Calculated properties

At the DFT-PBE level, vanadium on the W site (site 2 of 3) in ordered W0.5Mo0.5N [P3m1, No. 156] (11.1% V) shows an electronic DOS in a window of about ±0.4 eV centered on the Fermi energy of 0.709 states/eV per atom.

At the DFT-PBE level, a neutral Si-on-W antisite defect (Si_W) in ordered W0.5Mo0.5Si2 [C2/m, No. 12] (36-atom cell) shows an electronic DOS in a window of about ±0.4 eV centered on the Fermi energy of 0.250 states/eV per atom.

According to DFT-PBEsol, Nb4N5 [I4/m] has an electronic DOS in a window of about ±0.4 eV centered on the Fermi energy of 0.241 states/eV per atom.

At the DFT-PBEsol level, Tl4Al4P4Sb3As [P3m1, No. 156] shows an electronic DOS in a window of about ±0.4 eV centered on the Fermi energy of 0.196 states/eV per atom.

According to DFT-PBEsol, a neutral Cr-on-Pt antisite defect (Cr_Pt) in A15 Cr3Pt (32-atom cell) has an electronic DOS in a window of about ±0.4 eV centered on the Fermi energy of 1.296 states/eV per atom, a spin polarisation of the electronic states near the Fermi level of -0.09 % and a maximum site-projected spin moment of 0.026 Bohr magnetons.

At the r²SCAN+rVV10 level, LiPd2Cu [Fm-3m, No. 225] shows an electronic DOS in a window of about ±0.4 eV centered on the Fermi energy of 0.435 states/eV per atom.

According to DFT-r2SCAN, Cl substituting for C in HfZrC2 [R-3m] (1 in 32) (remark: doubtful: the k-mesh, or the interpolation on it, may be too coarse) has an electronic DOS in a window of about ±0.4 eV centered on the Fermi energy of 0.158 states/eV per atom.

At the r²SCAN+D3(BJ)-ATM level, Br on the Te site (Br_Te) in TaNbS2Te2 [P-6m2, No. 187] (12.5% Br) shows an electronic DOS in a window of about ±0.4 eV centered on the Fermi energy of 0.597 states/eV per atom.

At the DFT-PBEsol level, Hf on the Ti site (Hf_Ti) (site 1 of 2) in Ti3CN2 [C2/m, No. 12] (1 in 15) shows an electronic DOS in a window of about ±0.4 eV centered on the Fermi energy of 0.340 states/eV per atom.

At the DFT-PBEsol level, ordered In0.8Ga0.2Sb [R3m, No. 160] (remark: doubtful) shows an electronic DOS in a window of about ±0.4 eV centered on the Fermi energy of 0.039 states/eV per atom.

At the DFT-PBEsol level, Hf on the Nb site (Hf_Nb) in NbMoCN [P3m1, No. 156] (1 in 9) shows an electronic DOS in a window of about ±0.4 eV centered on the Fermi energy of 0.362 states/eV per atom.

According to DFT-PBE, Pb on the Ti site (Pb_Ti) (site 1 of 2) in Hf3Ti2CN4 [R3m, No. 160] (16.7% Pb) has an electronic DOS in a window of about ±0.4 eV centered on the Fermi energy of 0.313 states/eV per atom.

According to DFT-r2SCAN, Sn on the Sb site (Sn_Sb) in permingeatite (Cu3SbSe4) (1 in 4) has an electronic DOS in a window of about ±0.4 eV centered on the Fermi energy of 0.350 states/eV per atom.

According to TPSS, vanadium on the Hf site (next to 2 C and 1 N) in Hf2Ti2CN [Pm, No. 6] (12.5% V) has an electronic DOS in a window of about ±0.4 eV centered on the Fermi energy of 0.543 states/eV per atom.

According to DFT-r2SCAN, Nb on the Ti site (Nb_Ti) (site 3 of 3) in HfTi3C2N2 [Pm, No. 6] (1 in 12) has an electronic DOS in a window of about ±0.4 eV centered on the Fermi energy of 0.308 states/eV per atom.

At the TPSS level, pyrite iridium oxide (remark: doubtful) shows an electronic DOS in a window of about ±0.4 eV centered on the Fermi energy of 0.615 states/eV per atom.

According to DFT-PBEsol, TaNbAsP [Imm2, No. 44] has an electronic DOS in a window of about ±0.4 eV centered on the Fermi energy of 0.213 states/eV per atom.

According to GFN1-xTB (tight binding), NbWS2Se2 [P-6m2] (remark: doubtful: it relaxed to a cell whose proportions differ from the given one's by over 8%) has an electronic DOS in a window of about ±0.4 eV centered on the Fermi energy of 0.571 states/eV per atom.

At the DFT-PBE level, Ta on the Zr site (Ta_Zr) in rock salt zirconium carbide [Fm-3m, No. 225] (25% Ta) shows an electronic DOS in a window of about ±0.4 eV centered on the Fermi energy of 0.219 states/eV per atom.

According to DFT-PBEsol, Cu on the Ni site (Cu_Ni) in L10 NiFe (25% Cu) has an electronic DOS in a window of about ±0.4 eV centered on the Fermi energy of 0.820 states/eV per atom, a spin polarisation of the electronic states near the Fermi level of -37.99 %, a net spin magnetic moment per cell of 12.13 Bohr magnetons and a maximum site-projected spin moment of 2.549 Bohr magnetons.

At the DFT-PBE level, Ge on the Sb site (Ge_Sb) (next to 4 Bi, 2 Sb and 6 Yb) in YbBiSb [Amm2, No. 38] (1 in 12) shows an electronic DOS in a window of about ±0.4 eV centered on the Fermi energy of 1.324 states/eV per atom.

At the DFT-PBEsol level, Pt6InSb [P4/mmm, No. 123] shows an electronic DOS in a window of about ±0.4 eV centered on the Fermi energy of 0.444 states/eV per atom.

According to DFT-r2SCAN, IrCu5Al6 [Pmmm] has an electronic DOS in a window of about ±0.4 eV centered on the Fermi energy of 0.217 states/eV per atom.

According to DFT-r2SCAN, Ti2HgSn [Pmmm, No. 47] has an electronic DOS in a window of about ±0.4 eV centered on the Fermi energy of 0.750 states/eV per atom.

According to rSCAN, Ta2Mo [Fmmm, No. 69] has an electronic DOS in a window of about ±0.4 eV centered on the Fermi energy of 0.865 states/eV per atom.

According to DFT-PBE, W2CTa [R-3m, No. 166] has an electronic DOS in a window of about ±0.4 eV centered on the Fermi energy of 0.572 states/eV per atom.

At the DFT (LDA) level, a neutral Al vacancy (V_Al) (14-fold site) in Ru2CoAl3 [Cmmm, No. 65] (24-atom cell) (remark: doubtful) shows an electronic DOS in a window of about ±0.4 eV centered on the Fermi energy of 0.858 states/eV per atom.

According to DFT (LDA), Hf2NP [R-3m, No. 166] has an electronic DOS in a window of about ±0.4 eV centered on the Fermi energy of 0.267 states/eV per atom.

According to DFT-PBEsol, AuAg9InBi [Amm2, No. 38] has an electronic DOS in a window of about ±0.4 eV centered on the Fermi energy of 0.280 states/eV per atom.

According to vdW-DF, neutral interstitial Ge (Ge_i) in ordered MoSi0.5Ge1.5 [Pmc2_1, No. 26] (24-atom cell) has an electronic DOS in a window of about ±0.4 eV centered on the Fermi energy of 0.330 states/eV per atom.

At the vdW-DF level, a neutral C vacancy in YC6 [P63/mmc] (42-atom cell) shows an electronic DOS in a window of about ±0.4 eV centered on the Fermi energy of 0.215 states/eV per atom.

According to DFT-PBEsol, ZnAg5Sb2 [C2, No. 5] (far pair) has an electronic DOS in a window of about ±0.4 eV centered on the Fermi energy of 0.296 states/eV per atom.